Simulation summary

Pb3Bi24ThTe12Se12S4 [Cm], (001) surface | DFT-r2SCAN | r²SCAN adsorption energy E$_{ads}$ of molecularly adsorbed H$_{2}$O -0.67 eV
Co2MoN3 [Imm2], (010) surface | DFT-r2SCAN | r²SCAN adsorption energy E$_{ads}$ of molecularly adsorbed H$_{2}$O -0.96 eV
(0001) Zr$_{2}$CSb$_{2}$ surface [P$\bar{3}$m1] | DFT-r2SCAN | r²SCAN adsorption energy E$_{ads}$ of molecularly adsorbed H$_{2}$O -0.12 eV
(0001) Ti$_{4}$Mg$_{3}$N$_{2}$ surface [P6$_{3}$/mmc] | DFT-r2SCAN | r²SCAN adsorption energy E$_{ads}$ of molecularly adsorbed H$_{2}$O -0.40 eV
ScNiB3 [P-6m2], (0001) surface | DFT-r2SCAN | r²SCAN adsorption energy E$_{ads}$ of molecularly adsorbed H$_{2}$O -0.72 eV
(001) Pt$_{5}$Ni$_{2}$Co$_{2}$ surface [I4/mmm] | DFT-r2SCAN | r²SCAN adsorption energy E$_{ads}$ of molecularly adsorbed H$_{2}$O -0.28 eV
(110) MoW$_{3}$ surface [Fm$\bar{3}$m] | DFT-r2SCAN | r²SCAN adsorption energy E$_{ads}$ of molecularly adsorbed H$_{2}$O -0.70 eV
(111) NiFeB surface [Fmmm] | DFT-r2SCAN | r²SCAN adsorption energy E$_{ads}$ of molecularly adsorbed H$_{2}$O -0.68 eV
(001) Pt$_{9}$Ni$_{3}$Co$_{2}$ surface [P2/m] | DFT-r2SCAN | r²SCAN adsorption energy E$_{ads}$ of molecularly adsorbed H$_{2}$O -0.23 eV
(001) AuWTa$_{2}$ surface [Cmme] | DFT-r2SCAN | r²SCAN adsorption energy E$_{ads}$ of molecularly adsorbed H$_{2}$O -0.30 eV
(100) Ru$_{2}$BiCa$_{2}$O$_{7}$ surface [Cmc2$_{1}$] | DFT-r2SCAN | r²SCAN adsorption energy E$_{ads}$ of molecularly adsorbed H$_{2}$O -0.95 eV
(11$\bar{2}$0) In$_{3}$Y$_{2}$LaO$_{9}$ surface [P6$_{3}$cm] | DFT-r2SCAN | r²SCAN adsorption energy E$_{ads}$ of molecularly adsorbed H$_{2}$O -1.15 eV
(001) PtIrRh surface [P4/nmm] | DFT-r2SCAN | r²SCAN adsorption energy E$_{ads}$ of molecularly adsorbed H$_{2}$O -0.32 eV
(001) AlIr$_{2}$RhMgGe surface [Pnma] | DFT-r2SCAN | r²SCAN adsorption energy E$_{ads}$ of molecularly adsorbed H$_{2}$O -0.77 eV
Ta6Au5C4 [P-3m1], (0001) surface | DFT-r2SCAN | r²SCAN adsorption energy E$_{ads}$ of molecularly adsorbed H$_{2}$O -0.31 eV
Sc5Se5S3 [P21], (001) surface | DFT-r2SCAN | r²SCAN adsorption energy E$_{ads}$ of molecularly adsorbed H$_{2}$O -1.25 eV
TcCu48Ge7 [Pmm2], (001) surface | DFT-r2SCAN | r²SCAN adsorption energy E$_{ads}$ of molecularly adsorbed H$_{2}$O -0.47 eV
(001) Pd$_{9}$Rh$_{26}$Nb$_{9}$ surface [Cm] | DFT-r2SCAN | r²SCAN adsorption energy E$_{ads}$ of molecularly adsorbed H$_{2}$O -0.38 eV
(0001) Nb$_{4}$Ga$_{2}$In$_{3}$Li$_{3}$O$_{8}$ surface [P$\bar{3}$] | DFT-r2SCAN | r²SCAN adsorption energy E$_{ads}$ of molecularly adsorbed H$_{2}$O -0.14 eV
(001) Hg$_{3}$Rh$_{8}$Sc$_{6}$ surface [P4/mmm] | DFT-r2SCAN | r²SCAN adsorption energy E$_{ads}$ of molecularly adsorbed H$_{2}$O -0.17 eV
V5S8 [P3m1], (20-21) surface | DFT-r2SCAN | r²SCAN adsorption energy E$_{ads}$ of molecularly adsorbed H$_{2}$O -0.76 eV
TaNb5HgBi [Cmcm], (010) surface | DFT-r2SCAN | r²SCAN adsorption energy E$_{ads}$ of molecularly adsorbed H$_{2}$O -0.22 eV
(001) ReMo$_{7}$W surface [C2/m] | DFT-r2SCAN | r²SCAN adsorption energy E$_{ads}$ of molecularly adsorbed H$_{2}$O -0.57 eV
TaNbSn [P4/nmm], (001) surface | DFT-r2SCAN | r²SCAN adsorption energy E$_{ads}$ of molecularly adsorbed H$_{2}$O -0.14 eV